| Crystal | Space group | System | Theory | Result | experiment |
|---|---|---|---|---|---|
| ordered PbS0.75Se0.25 | #65 | - | PBE | mass density 7.518 g/cm3; mean nearest-neighbor separation 3.008 Å | - |
| TiTaNbSi3 | I4mm | - | PBEsol | mass density 6.852 g/cm3; mean nearest-neighbor separation 2.522 Å; a 3.596 Å; unit-cell edge length c 15.22 Å; average distance from the Si site to its 6 nearest neighbors 2.541 Å | - |
| La4N2O3 | #58 | - | PBE | mass density 6.579 g/cm3; mean nearest-neighbor separation 2.409 Å; a 5.918 Å; cell parameter along the b axis 14.55 Å; unit-cell edge length c 3.703 Å; d_avg (O site to first-shell neighbours) 2.645 Å | - |
| CCu3S | #38 | - | PBE | mass density 6.270 g/cm3; mean nearest-neighbor separation 2.073 Å; a 3.895 Å; cell parameter along the b axis 6.185 Å; unit-cell edge length c 5.161 Å; average distance from the S site to its 5 nearest neighbors 2.460 Å | - |
| CdP2Ti | #160 | - | PBEsol | mass density 4.053 g/cm3; mean nearest-neighbor separation 2.370 Å; a 4.127 Å; unit-cell edge length c 18.52 Å; d_avg (P site to first-shell neighbours) 2.785 Å | - |
| InLaPb | #109 | - | PBE | mass density 7.824 g/cm3; mean nearest-neighbor separation 3.091 Å; a 4.551 Å; unit-cell edge length c 18.89 Å; average distance from the Pb site to its 7 nearest neighbors 3.250 Å | - |
| YLuO3 | P3m1 | - | PBEsol | mass density 8.148 g/cm3; mean nearest-neighbor separation 2.223 Å; a 3.583 Å; unit-cell edge length c 5.717 Å; average distance from the Y site to its 7 nearest neighbors 2.338 Å | - |
| zinc blende AlSb | - | biaxially strained by -2.4% in the (001) plane | PBE | mass density 4.192 g/cm3; mean nearest-neighbor separation 2.676 Å; min. Al–1NN distance 2.676 Å; longest center-to-vertex distance in the Al coordination polyhedron 2.676 Å; perpendicular strain ε_⊥ along the (001) normal 2.217 % | unstrained AlSb (F-43m): density 4.26 g/cm³ (300 K) |
| F4KMnNa | #107 | - | PBEsol | mass density 2.954 g/cm3; mean nearest-neighbor separation 2.157 Å; a 4.167 Å; unit-cell edge length c 12.50 Å; average distance from the Na site to its 9 nearest neighbors 2.779 Å | - |
| C | #227 | uniaxially strained by -0.5% along [110] | r2SCAN | mass density 3.551 g/cm3; mean nearest-neighbor separation 1.537 Å; min. C–1NN distance 1.537 Å; longest center-to-vertex distance in the C coordination polyhedron 1.542 Å; average transverse strain 0.030 % | unstrained C (diamond, Fd-3m): density 3.52 g/cm³ (natural) |
| Ti | #225 | uniaxially strained by +0.8% along [110] | PBEsol | mass density 4.759 g/cm3; mean nearest-neighbor separation 2.865 Å; min. Ti–1NN distance 2.865 Å; longest center-to-vertex distance in the Ti coordination polyhedron 2.890 Å; average transverse strain -0.273 % | unstrained Ti (α, hexagonal, P63/mmc): density 4.5 g/cm³ |
| C2FeNSr | #123 | - | PBE | mass density 4.762 g/cm3; mean nearest-neighbor separation 2.087 Å; a 3.655 Å; average distance from the C site to its 2 nearest neighbors 1.827 Å | - |
| AgAl4CoNi2 | #123 | - | LDA | mass density 6.614 g/cm3; mean nearest-neighbor separation 2.485 Å; a 4.047 Å; unit-cell edge length c 6.012 Å; average distance from the Co site to its 8 nearest neighbors 2.448 Å | - |
| ordered In0.5Sc0.5N | #160 | - | r2SCAN | mass density 5.173 g/cm3; mean nearest-neighbor separation 2.117 Å; a 3.506 Å; unit-cell edge length c 16.99 Å; average distance from the Sc site to its 4 nearest neighbors 2.112 Å | - |
| F6NiZr | #225 | - | PBE | mass density 3.331 g/cm3; mean nearest-neighbor separation 2.014 Å; a 8.073 Å; average distance from the Ni site to its 6 nearest neighbors 2.012 Å | - |
| Fe3CoMnNi | P4mm | - | LDA | mass density 9.511 g/cm3; mean nearest-neighbor separation 2.397 Å; a 2.398 Å; unit-cell edge length c 10.32 Å; average distance from the Mn site to its 14 nearest neighbors 2.541 Å | - |
| GaIn7NSb7 | #8 | - | PBEsol | mass density 5.898 g/cm3; mean nearest-neighbor separation 2.608 Å; a 28.81 Å; cell parameter along the b axis 4.427 Å; unit-cell edge length c 7.713 Å; lattice angle β of the conventional cell 95.21 deg | - |
| Pd3In2Bi2 | C2/m | - | r2SCAN | mass density 10.38 g/cm3; mean nearest-neighbor separation 2.786 Å; a 12.97 Å; cell parameter along the b axis 4.421 Å; unit-cell edge length c 5.627 Å; lattice angle β of the conventional cell 106.5 deg | - |
| AgNaS | #62 | under 2 GPa | PBE | mass density 4.769 g/cm3; mean nearest-neighbor separation 2.673 Å; longest center-to-vertex distance in the Na coordination polyhedron 3.181 Å; (V − V_0)/V_0 -22.20 % | - |
| CrFeB8 | C2/m | - | PBEsol | mass density 4.467 g/cm3; mean nearest-neighbor separation 1.774 Å; a 7.067 Å; cell parameter along the b axis 2.933 Å; unit-cell edge length c 7.052 Å; lattice angle β of the conventional cell 98.75 deg | - |
| Ba2FeHgO4 | #123 | - | PBEsol | mass density 6.820 g/cm3; mean nearest-neighbor separation 2.231 Å; a 3.896 Å; average distance from the Fe site to its 4 nearest neighbors 1.909 Å | - |
| AsInO4 | #152 | - | r2SCAN | mass density 4.713 g/cm3; mean nearest-neighbor separation 1.756 Å; a 5.054 Å; unit-cell edge length c 12.12 Å; average distance from the As site to its 4 nearest neighbors 1.698 Å | - |
| Co6Ge6Y | #191 | - | PBE | mass density 8.249 g/cm3; mean nearest-neighbor separation 2.466 Å; a 5.100 Å; unit-cell edge length c 7.849 Å; average distance from the Y site to its 20 nearest neighbors 3.088 Å | - |
| B20 RuSi | - | biaxially strained by +2.4% in the (001) plane | PBEsol | mass density 8.114 g/cm3; mean nearest-neighbor separation 2.387 Å; min. Ru–1NN distance 2.387 Å; longest center-to-vertex distance in the Ru coordination polyhedron 2.914 Å; perpendicular strain ε_⊥ along the (001) normal -2.318 % | unstrained RuSi (cubic, T^4, P213): density 8.3 g/cm³ |